rev-vdW-DF2 predicts that an ordered monolayer of the sulfonic acid C8H18O3S (R-SO3H → RSO3* + H*, R = octyl, H* on a surface anion) on bare tetragonal SrTiO3(001), SrO-ended (2.2 molecules per nm², 2 per cell) (remark: this kind of calculation missed its lab check) has a monolayer thickness (top atom of the uncoated surface to top atom of the molecules, excluding H) of 6.4 Å.

rev-vdW-DF2 predicts that an ordered monolayer of the thiol C12H23F3S (R-SH → RS* + ½ H2, R = 12,12,12-trifluorododecyl) on pristine (110) facet of Ta (3.26 molecules per nm², 1 per cell) (remark: this kind of calculation missed its lab check) has a monolayer thickness (top atom of the uncoated surface to top atom of the molecules, excluding H) of 12.7 Å.

rev-vdW-DF2 gives an ordered monolayer of the amine C6H7N (R-NH2 → RNH2*, R = phenyl) on bare ZrN(100) (3.82 molecules per nm², 2 per cell) (remark: this kind of calculation missed its lab check) a monolayer thickness (top atom of the uncoated surface to top atom of the molecules, excluding H) of 5.1 Å.

rev-vdW-DF2 predicts that an ordered monolayer of the phosphonic acid C12H11O3P (R-PO(OH)2 → RPO3H* + ½ H2, R = biphenyl-4-yl) on pristine (0001) facet of Co (4.76 molecules per nm², 2 per cell) (remark: this kind of calculation missed its lab check) has a monolayer thickness (top atom of the uncoated surface to top atom of the molecules, excluding H) of 11.5 Å.

rev-vdW-DF2 predicts that an ordered monolayer of the carboxylic acid C7H6O2 (R-COOH → RCOO* + H*, R = phenyl, H* on a surface anion) on bare rutile TiO2(110) (3.49 molecules per nm², 2 per cell) (remark: this kind of calculation missed its lab check; sensitive to the slab's thickness) has a monolayer thickness (top atom of the uncoated surface to top atom of the molecules, excluding H) of 5.4 Å.